r2SCAN+rVV10 predicts that a surface O atom (bonded to Si; accepting an H bond from N, accepting an H bond from O; 0.3 Å below the adsorbate-free surface's top heavy atom) beside reacted HfCp(NMe2)3 (turned into C11H25HfN3 (with H2 from the slab, on O)) on α-quartz SiO2(0001) with a geminal silanol density of 9.7 nm⁻² (coverage 0.70 per nm²) (remark: other products may be lower) has an O-Si bond distance of 1.58 Å, a H···A hydrogen-bond length (accepted from O) of 1.49 Å and a H···A hydrogen-bond length (accepted from N) of 1.73 Å.